Simulation summary

Formula; Symmetry; Functional; Lowest ω_opt(Γ) (< 0 if imaginary) [cm^-1]
rhombohedral NbZrSiN; R3m; MACE-MPA-0 (machine-learned potential); 104.1